DFT results

Calculations on W(CO)6 on the (101) surface of α-cristobalite SiO2 carrying 4.9 F atoms per nm² (molecular adsorption, coverage 0.61 nm⁻²) with ωB97M-V//r2SCAN+rVV10 (remark: not checked against measurements) yield a ΔE_ads (negative means binding) of -0.54 eV.
With DFT-r2SCAN, we obtain for a near-interface V_Ga-H defect in an Al2SiO5/GaN(0001) stack (d = 3.5 Å into GaN, interface 1: Ga-polar GaN(0001)/Al2SiO5) (remark: one site in one model; a metastable level in HSE06; the same calculation in HSE06 missed its lab check) a defect transition level (0/-1) above E_V of GaN of 0.86 eV.
With r2SCAN ΔSCF on r2SCAN+rVV10 geometries, we obtain for a C atom (in C2H6N; bonded to 3 H and N; C-N 1.44 Å) of the adsorbed product of the step Hf(NMe2)4 → Hf(NMe2)3* + NMe2* on bare AlN(10-10) (coverage 1.08 per nm²) (remark: not checked against measurements; the product may have lower forms) a carbon 1s core-electron binding-energy shift relative to C bonded to 3 H and N in gaseous Hf(NMe2)4, averaged over 8 such atoms of -0.47 eV, a ground-state (initial-state) contribution to the C 1s binding-energy shift relative to C bonded to 3 H and N in gaseous Hf(NMe2)4, averaged over 8 such atoms of 0.98 eV and a final-state relaxation contribution to the C 1s BE shift with respect to C bonded to 3 H and N in the gas-phase tetrakis(dimethylamido)hafnium molecule, averaged over 8 such atoms of -1.45 eV.
Calculations on gas-phase HI activation by IrH(PF3)3 through oxidative addition to yield IrH2I(PF3)3 with ωB97X-D3(BJ) yield a change in entropy from reactants to products at 298 K and 1 bar of -169.2 J/(mol K) and a ΔZPE_rxn of 14.2 kJ/mol.